First-principles data

When the (11-20) CuPt-ordered In0.5Ga0.5Sb surface (4.4 Å thick layer) is calculated with PET-MAD-S 1.6 (machine-learned potential), the surface energy is 0.41 J/m2.
We ran PBE on the (11-20) AgCrSe2 surface (R3m) (7.5 Å thick layer) and found that its surface energy is 0.45 J/m2.
When the (11-20) FeSb surface (P63/mmc) (6.0 Å thick layer) is calculated with PBE, the surface energy is 1.21 J/m2.
We ran vdW-DF-cx on the (11-20) SrCd2PSb surface (P3m1) (9.0 Å thick layer) and found that its surface energy is 0.72 J/m2.
We ran r2SCAN on the (111) surface of L12 TiNi3 (Pm-3m) (4.1 Å film) and found that its surface energy is 2.35 J/m2.
When SiO2 (phase not stated) is measured, the mean surface energy is 0.3 J/m². We ran WC on the (1 0 0) face of stishovite (SiO2) (8.4 Å thick layer) (remark: doubtful: it includes the strain energy of another functional's geometry) and found that its surface energy is 1.44 J/m2.
We ran WC on the (010) surface of AgInS2 (Pna21) (16.3 Å film) (remark: doubtful: it includes the strain energy of another functional's geometry) and found that its surface energy is 0.38 J/m2.
When the (1 0 0) BiAlO3 surface (C2/m) (11.8 Å thick layer) is calculated with PW91 (remark: doubtful: it includes the strain energy of another functional's geometry), the surface energy is 0.22 J/m2.
We ran PBEsol on the (100) surface of tetragonal SrTiO3 (I4/mcm) (8.2 Å film) (remark: doubtful: the cells may differ in a second way, such as a distortion that only some of them made, so their differences needn't come from the stated change) and found that its surface energy is 1.13 J/m2.
In the lab, Au (Fm-3m) shows a mean surface energy of 1.41 J/m² (near melting point). When the (1 1 1) Au surface (Fm-3m) (16.5 Å thick layer) is calculated with PET-MAD-S 1.6 (machine-learned potential), the surface energy is 0.83 J/m2.
When the (1 0 0) ordered Ga0.4Al0.6P0.6As0.4 surface (Imm2) (4.0 Å thick layer) is calculated with LDA (remark: doubtful: it includes the strain energy of another functional's geometry), the surface energy is 0.79 J/m2.
We ran PBEsol on the (11-20) ferroelectric LiTaO3 surface (10.4 Å thick layer) (remark: doubtful: it includes the strain energy of another functional's geometry) and found that its surface energy is 1.34 J/m2.